DFT results

Q: What does DFT-HSE06 give for O vacancy near the amorphous Al2O3/amorphous InGaZn4O7 interface (at a depth of 1.4 Å in amorphous InGaZn4O7 from interface 2, with 2 In and 2 Zn nearest neighbors) (remark: one site in one model; one charge is only metastable; the glass itself may hold the carrier; not converged with the cell's size; a lower structure may be missing; this method missed its lab check; includes rebonding)?
A: The vertical charge transition level above the VBM of amorphous InGaZn4O7 (charge +1 → +2) is 1.01 eV, the Franck-Condon relaxation energy in charge state +2 after the vertical transition from +1 is 1.63 eV and the total mass-weighted displacement, +2/+1 is 9.4 amu^½ Å.

Q: What does DFT-HSE06 give for oxygen interstitial near the heterointerface of an amorphous HfO2 film on amorphous InGaZn4O7 (a-InGaZn4O7, distance to interface 1: 7.1 Å, bonded neighbors at q = 0: 1 In, 1 O, 1 Zn, at q = -2: 1 Ga, 1 In, 1 Zn) (remark: one site in one model; a metastable level; the defect moves or rebonds away from this site; not converged with the cell's size; this method missed its lab check; includes rebonding)?
A: The vertical charge transition level above the VBM of amorphous InGaZn4O7 (charge -1 → -2) is 3.09 eV, the Franck-Condon relaxation energy in charge state -2 after the vertical transition from -1 is 1.79 eV, the vertical charge transition level above the VBM of amorphous InGaZn4O7 (charge -2 → -1) is 0.32 eV, the Franck-Condon relaxation energy in charge state -1 after the vertical transition from -2 is 0.98 eV and the total mass-weighted displacement, -1/-2 is 5.6 amu^½ Å.